At the DFT-HSE06 level, the AlYMgGe2(11-20) surface (P3m1, no. 156) (film thickness 4.2 Å) shows an ionisation energy of 4.4 eV.
According to DFT-PBEsol, the Au6Pd5Cr(0 0 1) surface (Immm, no. 71) (film thickness 6.0 Å) (remark: not the ground state) has a density of states N(E) averaged over approximately EF ± 0.2 eV of 0.956 states/eV per atom, a spin polarization ratio near the Fermi energy of 37.28 % and a largest atomic spin magnetic moment of 3.256 Bohr magnetons.
At the DFT-PBEsol level, Au substituting for Sn in SnPbS2 (P-1, no. 2) (on 1 of 8 sublattice sites) (remark: doubtful: the cells may differ in a second way, such as a distortion that only some of them made, so their differences needn't come from the stated change) shows a calculated widest DOS gap near the Fermi level EF of 0.444 eV. When undoped SnPbS2 (Pnma) is measured, the optical gap is 1.05 eV.
At the DFT-r2SCAN level, the Cr2Ag2SiS6(0 1 0) surface (C2/m, no. 12) (film thickness 5.1 Å) (remark: not the ground state) shows a specific surface energy of 0.8 J/m².
At the HISS level, the Pd2GeSi(1 1 0) surface (P4mm, no. 99) (film thickness 19.3 Å) (remark: doubtful: it includes the strain energy of another functional's geometry) shows a specific surface energy of 0.7 J/m².
According to MACE-MPA-0 (machine-learned potential), the PtCoSi2(0 0 1) surface (P2_1, no. 4) (film thickness 4.7 Å) has a specific surface energy of 0.8 J/m².
According to HISS, Ga substituting for Zn in Zr4ZnInC2 (P-6m2) (1 in 4) has a density of states N(E) averaged over approximately EF ± 0.4 eV of 0.362 states/eV per atom.
According to DFT-PBEsol, Cu12GaGe3 (Fmm2) (remark: doubtful) has an enthalpy of mixing ΔH_mix from the Pmmn end members Cu3Ge and Cu3Ga of 0.931 meV/atom.